Compound  Symmetry  Functional  Result
monoclinic Zr₂Ni₆Si  C2/m  r2SCAN  Vzz(Zr) 4.74 ×10²¹ V/m²; asymmetry parameter of the electric field gradient at Zr 0.57; Zr quadrupolar coupling constant CQ (absolute value) 20.2 MHz; highest pure quadrupole resonance frequency of zirconium 5.74 MHz; Vzz(Si) 1.56 ×10²¹ V/m²; asymmetry parameter of the electric field gradient at Si 0.79
monoclinic YCuSnSe₃  P2₁/m  r2SCAN  Vzz(Y) -1.28 ×10²¹ V/m²; asymmetry parameter of the electric field gradient at Y 0.25; Vzz(Cu) 1.56 ×10²¹ V/m²; asymmetry parameter of the electric field gradient at Cu 0.01; Cu quadrupolar coupling constant CQ (absolute value) 8.30 MHz; highest pure quadrupole resonance frequency of copper 4.15 MHz